Computed values

| crystal | system | theory | remark | result |
|---|---|---|---|---|
| clean W(110) | reaction [C4H9S]* + Si2Cl6 → Cl* + [C4H9S]Si(SiCl3)Cl2 at a full inhibitor layer of butanethiol (bound by BuSH → C4H9S* + ½ H2; 6.1 per nm²), surface cell area 1.48 nm², p = 10 Pa | transition-state theory on rev-vdW-DF2//r2SCAN+rVV10 | not checked against measurements; an inhibitor lifts off the surface, over an unknown barrier; from a constrained structure, not a true saddle; the final products' energy is unknown; with estimated vibrations | lg(r_net / s⁻¹) per site, competing pathways excluded, T = 250 °C -33.2; lg(r_net / s⁻¹) per site, competing pathways excluded, T = 400 °C -26.0; lg(r_net / s⁻¹) per site, competing pathways excluded, T = 550 °C -21.3 |
| OH-terminated amorphous SiO2 (4.1 OH nm⁻²) | reaction [C7H5O2]* + Ru(tmm)(CO)3 → [C7H5O2]Ru(tmm)(CO)2* + CO (Ru(tmm)(CO)3 = tricarbonyl(trimethylenemethane)ruthenium) at a full inhibitor layer of benzoic acid (bound by PhCOOH + OH* → C7H5O2* + H2O; 3.4 per nm²), less one molecule per cell,, surface cell area 1.45 nm², p = 10 Pa | transition-state theory on rev-vdW-DF2//r2SCAN+rVV10 | not checked against measurements; an unconfirmed saddle; one patch of a glass that a learned potential made; the slab has a lower form; with estimated vibrations | lg(r_net / s⁻¹) per site, competing pathways excluded, T = 150 °C -12.7; lg(r_net / s⁻¹) per site, competing pathways excluded, T = 250 °C -10.2; lg(r_net / s⁻¹) per site, competing pathways excluded, T = 350 °C -8.5 |
| bare Ru(0001) | reaction Ni(dmap)2 → Ni(dmap)* + dmap* (Ni(dmap)2 = bis(1-dimethylamino-2-propoxo)nickel), 1.57 nm² cell, gas at 10 Pa | transition-state theory on optB88-vdW//r2SCAN+rVV10 | r2SCAN+rVV10 missed its lab check on sticking probabilities; the adsorbed molecule has a nearly broken bond; the saddle may be that of another motion | lg(r_net / s⁻¹) per site, competing pathways excluded, T = 150 °C 4.2; lg(r_net / s⁻¹) per site, competing pathways excluded, T = 250 °C 4.2; lg(r_net / s⁻¹) per site, competing pathways excluded, T = 350 °C 4.1; lg(r_net / s⁻¹) per site, competing pathways excluded, T = 450 °C 4.1 |
| clean Mo(110) | reaction Al(iBu)3 → C12H26Al* + H* (by C-H scission; Al(iBu)3 = triisobutylaluminium) at a full inhibitor layer of aniline (bound by aniline → C6H6N* + ½ H2; 2.6 per nm²), surface cell area 1.54 nm², p = 10 Pa | transition-state theory on r2SCAN+rVV10 | not checked against measurements; from a constrained structure, not a true saddle; the final products' energy is unknown; with estimated vibrations | lg(r_net / s⁻¹) per site, competing pathways excluded, T = 150 °C -25.7; lg(r_net / s⁻¹) per site, competing pathways excluded, T = 250 °C -21.5; lg(r_net / s⁻¹) per site, competing pathways excluded, T = 350 °C -18.6 |
| hydroxylated (-111) surface of monoclinic HfO2 with terminal and bridging OH coverages of 2.3 and 2.3 nm⁻², respectively | reaction Ru(tmm)(CO)3 → Ru(tmm)(CO)2* + CO (Ru(tmm)(CO)3 = tricarbonyl(trimethylenemethane)ruthenium), surface cell area 1.31 nm², p = 10 Pa | transition-state theory on optB88-vdW//r2SCAN+rVV10 | r2SCAN+rVV10 missed its lab check on sticking probabilities | lg(r_net / s⁻¹) per site, competing pathways excluded, T = 150 °C -7.6; lg(r_net / s⁻¹) per site, competing pathways excluded, T = 250 °C -6.3; lg(r_net / s⁻¹) per site, competing pathways excluded, T = 350 °C -5.4; lg(r_net / s⁻¹) per site, competing pathways excluded, T = 450 °C -4.8 |
| bare Cu(111) | reaction CH3O3S* → CH3O2S* + O* at a full inhibitor layer of methanesulfonic acid (bound by MeSO3H → CH3SO3* + ½ H2; 5.4 per nm²), 1.48 nm² cell | transition-state theory on optB88-vdW//r2SCAN+rVV10 | r2SCAN+rVV10 missed its lab check on layers' densities and losses; faster ways of decomposing weren't searched; other bonds change too; the initial surface has a lower form; the product can fall back, so it assumes a further step that takes 1 s; the products may lie far above their lowest places; with estimated vibrations | lg(r_net / s⁻¹) per site, competing pathways excluded, T = 150 °C -6.8; lg(r_net / s⁻¹) per site, competing pathways excluded, T = 250 °C -5.5; lg(r_net / s⁻¹) per site, competing pathways excluded, T = 350 °C -4.7; lg(r_net / s⁻¹) per site, competing pathways excluded, T = 450 °C -4.0 |
| Cl/NH-terminated β-Si3N4(0001) (6.0 Cl nm⁻², 6.0 NH nm⁻²) | reaction HfCl4 → HfCl4 (which only trades Cl with the surface, and is left with no bond to it), surface cell area 1.50 nm², p = 10 Pa | transition-state theory on optB88-vdW//r2SCAN+rVV10 | r2SCAN+rVV10 missed its lab check on sticking probabilities; a product has no bond to the surface, and might desorb; the product can fall back, so it assumes a further step that takes 1 s | lg(r_net / s⁻¹) per site, competing pathways excluded, T = 150 °C -14.9; lg(r_net / s⁻¹) per site, competing pathways excluded, T = 250 °C -12.1; lg(r_net / s⁻¹) per site, competing pathways excluded, T = 350 °C -10.3; lg(r_net / s⁻¹) per site, competing pathways excluded, T = 450 °C -9.9 |
| pristine (100) surface of TiN | reaction RuO4 → RuO3* + O* at a full inhibitor layer of 1-octanethiol (bound by OctSH → C8H17S* + ½ H2; 5.6 per nm²), less one molecule per cell,, surface cell area 1.78 nm², p = 10 Pa | transition-state theory on optB88-vdW//r2SCAN+rVV10 | not checked against measurements; from a constrained structure, not a true saddle; the product can fall back, so it assumes a further step that takes 1 s; the reference layer relaxed to a lower form; with estimated vibrations | lg(r_net / s⁻¹) per site, competing pathways excluded, T = 150 °C -8.3; lg(r_net / s⁻¹) per site, competing pathways excluded, T = 250 °C -6.6; lg(r_net / s⁻¹) per site, competing pathways excluded, T = 350 °C -5.4 |